Simulation summary

gaseous WCpH, name: (cyclopentadienyl)hydridotungsten by B2GP-PLYP-D3(BJ)//ωB97X-D3(BJ) (remark: the singlet is spin-contaminated, so the true gap is probably about twice this) => electronic energy of the singlet relative to the triplet 0.11 eV
180° DW on (11-20) in wurtzite-type Al₀.₉₁₇Sc₀.₀₄₂B₀.₀₄₂N, armchair IDB, one randomly generated alloy supercell, N = 240 sites by PBEsol on r2SCAN+rVV10 geometries (remark: not checked against measurements) => wall energy 276 mJ/m², mean barrier for the wall to move one step, held flat 252 mJ/m²